Computed values

a-Si$_2$N$_2$O with NH$_2$, OH and NH at 1.7, 3.4 and 3.4 per nm² respectively, after adsorption of 0.8 HF per nm², periodic surface cell, 1.18 nm² in area
functional: r2SCAN+rVV10
remark: a rebuilt layer, which a real surface needn't reach; from a provisional projection; one patch of a glass that a learned potential made; the starting surface has a lower form
mean ICOHP of the intact back bonds to Si before the modification (surface N bonded to 1 H of the added atoms): -8.30 eV
mean ICOHP of the intact back bonds to Si after the modification (surface N bonded to 1 H of the added atoms): -8.77 eV

beta-gallia, Sn-Li pair ($\mathrm{Sn_{Ga}}$–$\mathrm{Li_{Ga}}$), charge -1, on the Ga site with 6 O at 1.94 to 2.07 Å, atom: Sn with 6 O at 1.97 to 2.15 Å, part of the defect
functional: r2SCAN ΔSCF
remark: such values missed their lab check, which had only other elements
core-level Sn 3d binding-energy shift (relative to Sn on Ga's site at charge +1): -0.94 eV
initial-state part of the Sn 3d shift (relative to Sn on Ga's site at charge +1): -0.95 eV
final-state (screening) part of the Sn 3d shift (relative to Sn on Ga's site at charge +1): 0.01 eV

amorphous phase of InGaZnO$_4$ (3 K/ps quench), O atom (neighbours Ga at 1.77 Å (which has 3 O), Ga at 1.83 Å (4 O), Zn at 2.08 Å (5 O); 3.12 Å from the defect) at an O vacancy (charge +2; the missing O was bonded to 1 In, 1 Ga and 1 Zn; nearest metals In at 2.1 Å, Ga at 2.4 Å, Zn at 2.7 Å, Ga at 3.6 Å and Ga at 3.7 Å), broadening = 1 eV, energy calibrated to expt. ZnO peak
functional: r2SCAN with a full core hole
remark: such values missed their lab check; a learned potential made the glass; includes a lasting rearrangement of the glass
onset of the O K-edge absorption (where the cross-section reaches 0.25 Mb): 531.27 eV
centroid of the O K-edge absorption (over 528 to 548 eV): 538.79 eV
peak energy of the O K-edge absorption (1st of 5 peaks): 531.7 eV
peak energy of the O K-edge absorption (2nd of 5 peaks): 536.1 eV
peak energy of the O K-edge absorption (3rd of 5 peaks): 537.9 eV
peak energy of the O K-edge absorption (4th of 5 peaks): 543.4 eV

vitreous WO$_3$, reaction W-O + H2O → W-OH + H-O of one molecule with one W-O bond, breaking one 2.06 Å bond, chosen for its low saddle-point energy, between an attacked W with 6 O ligands and a leaving O linking 2 W at an angle of 105°
functional: PBE0-D3(BJ) on r2SCAN+rVV10 geometries
remark: the same calculation in r2SCAN+rVV10 missed its lab check on reaction energies; a learned potential made the glass; other bonds change too; its cells are open ones, with large voids; the search is unsure in glasses with a metal; the molecule falls apart with no barrier; includes a lasting rearrangement of the glass
reaction energy (from the free gas and the empty glass, negative if favourable): -0.47 eV

mixed H/Cl-terminated Si(100)-(2×1) made by exchanging 6.8 H per nm² for Cl on dimers fully capped with one H per dimer atom, one impact of a neutral 25 eV Ar atom, perpendicular impact on a slab at 0 K, lateral offsets of 1.95 Å from Cl lying 1.9 Å above the uppermost host atom and 1.23 Å from Si lying 2.5 Å below it, depth positive below that atom
functional: r2SCAN molecular dynamics
remark: one trajectory, not a mean
depth of the projectile (at 670.3 fs): -4.51 Å

hafnium orthosilicate (I4$_1$/amd, tetragonal), Si-Al pair ($\mathrm{Si_{Hf}}$–$\mathrm{Al_{Si}}$), charge -2, spin 1/2, about C1 symmetry, nucleus: O with 2 Si at 1.65 to 1.76 Å and 1 Hf at 2.35 Å, 1.76 Å from the atom with the most spin
functional: DFT-HSE06
net p spin on the atom (in its PAW sphere): 0.034 electrons

Cl diffusion along the Σ5(210)[001] STGB in fcc Cu
functional: RPBE
remark: the same calculation in r2SCAN missed its lab check; may depend on the cell's width
activation energy in the easiest direction minus the bulk's: -0.38 eV
activation energy in the easiest direction minus the bulk's, plus the segregation energy: -1.58 eV

the reaction IrCl3* → IrCl2* + Cl* on Ir(111) precovered with 15.5 Zn per nm², 1.03 nm² cell
functional: harmonic transition-state theory on r2SCAN+rVV10//rev-vdW-DF2
remark: the same calculation in rev-vdW-DF2 missed its lab check on clean surfaces' barriers; may be too fast, as any rise to the separated fragments isn't counted
log10 of the reaction probability per collision from the gas (300 °C): 0.0